Calculated properties

When a Zn atom (bonded to 4 O; 3.06 Å from the defect) at an O vacancy holding one H (charge -1; as H on metal; the missing O was bonded to 1 In, 1 Ga and 1 Zn; nearest metals In at 2.0 Å, Zn at 2.0 Å, Ga at 2.0 Å, Ga at 3.0 Å and Zn at 3.7 Å) in reduced-density amorphous InGaZnO₄ (ρ = 4.75 g cm⁻³) is calculated with DFT (r2SCAN) (remark: such values missed their lab check; a learned potential made the glass; it may ionize in a larger cell; metals trap two of the electrons, and in HSE06 such forms are almost never as stable as charge +1), the ⁶⁷Zn quadrupole coupling C_Q (eQV_zz/h) is 28.7 MHz and the electric-field-gradient (EFG) asymmetry η is 0.39.
When a Zn atom (bonded to 4 O; 3.39 Å from the defect) at an O vacancy holding one H (charge +1; as H on metal; the missing O was bonded to 1 In, 1 Ga and 2 Zn; nearest metals Zn at 1.6 Å, In at 2.0 Å, Ga at 2.5 Å, Zn at 3.1 Å and Zn at 3.3 Å) in amorphous indium gallium zinc oxide with an atomic ratio of In:Ga:Zn = 1:1:2 is calculated with HSE06 on r2SCAN geometries (remark: such values missed their lab check; a learned potential made the glass; includes a lasting rearrangement of the glass), the ⁶⁷Zn quadrupole coupling C_Q (eQV_zz/h) is 25.5 MHz.